HSE03 gives a sheet of ZrSiTe (+2% uniaxial strain along a shortest lattice vector) (remark: doubtful) an E_vac − E_F of 5.21 eV.

DFT-LDA predicts that a sheet of CrAsS4 has an E_vac − E_F of 5.78 eV.

HSE predicts that a two-dimensional (2D) nanosheet of Sn2SeTe (on the lattice of Ge2SeTe) (remark: doubtful: this k-mesh is coarse for a metal) has an E_vac − E_F of 3.37 eV.

r2SCAN+rVV10 gives a two-dimensional (2D) nanosheet of HfZrS2Te2 (+0.5% uniaxial strain in its plane, at right angles to a shortest lattice vector) (remark: doubtful) an E_vac − E_F of 5.08 eV.

r²SCAN gives a sheet of ZrSnSe4 (-0.5% biaxial strain in its plane) an E_vac − E_F of 6.15 eV.

GGA-PBEsol gives a two-dimensional (2D) nanosheet of FeCoPI (remark: doubtful) an E_vac − E_F of 3.06 eV.

GGA-PBEsol predicts that a two-dimensional (2D) nanosheet of NbS2 (+2% uniaxial strain in its plane, at right angles to a shortest lattice vector, other dimensions held) has an E_vac − E_F of 5.35 eV.

r2SCAN+rVV10 predicts that a two-dimensional (2D) nanosheet of Mo4Se3Te5 (remark: doubtful) has an E_vac − E_F of 5.19 eV.

GGA-PBEsol gives a two-dimensional (2D) nanosheet of TaSSe (remark: doubtful) an E_vac − E_F of 5.76 eV.

DFT-LDA predicts that a two-dimensional (2D) nanosheet of PdNb2Se6 (on the lattice of PdNb2S6) has an E_vac − E_F of 5.33 eV.

r²SCAN predicts that a two-dimensional (2D) nanosheet of GeInGaTe4 (remark: doubtful) has an E_vac − E_F of 5.27 eV.

r²SCAN gives a sheet of Si5P (on the lattice of As5P) (remark: doubtful: it relaxed to a cell whose proportions differ from the given one's by over 8%) an E_vac − E_F of 4.62 eV.

HSE gives a two-dimensional (2D) nanosheet of Nb2S3Te (-1.6% uniaxial strain along a shortest lattice vector) (remark: doubtful) an E_vac − E_F of 5.95 eV.

DFT-LDA predicts that a two-dimensional (2D) nanosheet of CuCl2 has an E_vac − E_F of 6.53 eV.

DFT-LDA predicts that a two-dimensional (2D) nanosheet of Ge2S3Te (-1.6% biaxial strain in its plane) (remark: doubtful) has an E_vac − E_F of 5.28 eV.

r2SCAN+rVV10 gives a two-dimensional (2D) nanosheet of Re2S2SeTe (on the lattice of W2S2SeTe) (remark: doubtful) an E_vac − E_F of 4.92 eV.